MGGAC gives Sn$_{2}$PtSe$_{6}$ (C2/m) (-1% biaxial strain parallel to (001)) a calculated lowest direct band-gap energy E$_{dir}$ of 1.574 eV. HSE06+D3 gives Ge$_{6}$H$_{14}$O$_{5}$ (C2) (under 3 GPa) a calculated lowest direct band-gap energy E$_{dir}$ of 4.597 eV. SCAN+rVV10 gives Sn$_{2}$Ge$_{3}$Si$_{3}$ (Amm2) (remark: doubtful: the gap is so narrow that the bands may be crossed or inverted) a calculated lowest direct band-gap energy E$_{dir}$ of 0.036 eV. GGA-PBEsol gives C8Br8O2Te2 (P-1) a calculated lowest direct band-gap energy E$_{dir}$ of 0.816 eV. HSEsol predicts that MgCdZn$_{4}$O$_{6}$ (P3) has a calculated lowest direct band-gap energy E$_{dir}$ of 2.431 eV. HSE gives Ba2TiPbO6 (P4/mmm) a calculated lowest direct band-gap energy E$_{dir}$ of 1.414 eV. PBEsol0 predicts that PbSrHf2O6 (P4/mmm) (at 6 GPa) has a calculated lowest direct band-gap energy E$_{dir}$ of 5.314 eV. r2SCAN+rVV10 gives cassiterite (SnO$_{2}$) (under uniaxial strain of +1.6% in the [110] direction, other dimensions fixed) a calculated lowest direct band-gap energy E$_{dir}$ of 1.655 eV. Experimentally, unstrained SnO2 (rutile, P42/mnm) has a band gap of 3.7 eV. HSE predicts that SnSiO$_{4}$ (P312) (-1.5% biaxial strain parallel to (0001)) (remark: doubtful: the cell's symmetry or starting geometry may have kept it from a lower structure) has a calculated lowest direct band-gap energy E$_{dir}$ of 3.722 eV. HSE predicts that CsRb$_{2}$PO$_{4}$ (I-42m) has a calculated lowest direct band-gap energy E$_{dir}$ of 5.075 eV. HSE gives SrMg$_{2}$P$_{2}$ (I4/mmm) a calculated lowest direct band-gap energy E$_{dir}$ of 1.978 eV and a hole effective mass (harmonic mean over directions) of 0.467 m₀. GGA-PBEsol predicts that KO$_{2}$I (C2/c) has a calculated lowest direct band-gap energy E$_{dir}$ of 1.147 eV. mBJ predicts that pyrochlore In$_{2}$Si$_{2}$O$_{7}$ has a calculated lowest direct band-gap energy E$_{dir}$ of 4.518 eV. GW (G0W0@PBE) predicts that CaZn$_{2}$O$_{3}$ (P3m1) (under 3 GPa) has a calculated lowest direct band-gap energy E$_{dir}$ of 2.426 eV. RS-DDH gives YSiTe$_{3}$ (P-31m) a calculated lowest direct band-gap energy E$_{dir}$ of 1.637 eV. GW (G0W0@PBEsol) predicts that PbSi$_{4}$O$_{9}$ (P-6c2) has a calculated lowest direct band-gap energy E$_{dir}$ of 5.203 eV. HSEsol predicts that C8H2F4Se4 (C2/m) (at 4.5 GPa) has a calculated lowest direct band-gap energy E$_{dir}$ of 2.131 eV. HSE gives LaBiO$_{2}$Te (P2$_{1}$/m) a calculated lowest direct band-gap energy E$_{dir}$ of 2.579 eV and a median energy of optical transitions of 4.912 eV. HSE06+D3(BJ) predicts that C$_{20}$H$_{8}$N$_{2}$S$_{4}$ (P2$_{1}$) (under 3 GPa) has a calculated lowest direct band-gap energy E$_{dir}$ of 2.345 eV and a hole effective mass (harmonic mean over directions) of 1.411 m₀. HSE06+D3 gives Ge$_{3}$As$_{2}$Sb (C2/m) (+3% biaxial strain parallel to (001)) a calculated lowest direct band-gap energy E$_{dir}$ of 0.784 eV, a strain energy per atom of 11.02 meV atom⁻¹ and a mean biaxial stress (tension positive) of 2.263 GPa. r²SCAN gives Ba$_{2}$Sr$_{2}$Se$_{3}$Te (I4/mmm) (under 6 GPa) a calculated lowest direct band-gap energy E$_{dir}$ of 1.922 eV. B3LYP gives Cs$_{2}$La$_{2}$SSe$_{3}$ (P3m1) a calculated lowest direct band-gap energy E$_{dir}$ of 3.835 eV. GW (G0W0@r2SCAN) gives La$_{4}$PdO$_{7}$ (C2/m) a calculated lowest direct band-gap energy E$_{dir}$ of 2.595 eV. r2SCAN+D3(BJ) gives C$_{20}$Cl$_{14}$N$_{4}$ (P-1) (under 3 GPa) a calculated lowest direct band-gap energy E$_{dir}$ of 1.319 eV. vdW-DF-C09 gives Cs3KRb2O6 (Imm2, #44) (+2.4% biaxial strain in the (001) plane) a calculated lowest direct band-gap energy E$_{dir}$ of 1.640 eV. HSE predicts that CdPb4S4Se (R3m) has a calculated lowest direct band-gap energy E$_{dir}$ of 1.029 eV. HSE gives SrPtO$_{3}$ (P6$_{3}$22) a calculated lowest direct band-gap energy E$_{dir}$ of 4.104 eV and a hole effective mass (harmonic mean over directions) of 2.124 m₀. r2SCAN+D3(BJ) predicts that C$_{10}$H$_{4}$N$_{2}$S$_{2}$ (P2$_{1}$/c) (+3% biaxial strain parallel to (010)) has a calculated lowest direct band-gap energy E$_{dir}$ of 2.108 eV. LDA predicts that GeSi13 (Cm) (at 0.5 GPa) has a calculated lowest direct band-gap energy E$_{dir}$ of 0.660 eV. DD-PBE0 gives KCN (Cc) a calculated lowest direct band-gap energy E$_{dir}$ of 10.24 eV and a median energy of optical transitions of 15.10 eV. HSE predicts that Ba3In2O6 (I4/mmm) (-1.5% uniaxial strain along [100]) has a calculated lowest direct band-gap energy E$_{dir}$ of 2.853 eV. v2-sregTM gives GaAl$_{3}$BN$_{5}$ (Cm) a calculated lowest direct band-gap energy E$_{dir}$ of 3.622 eV.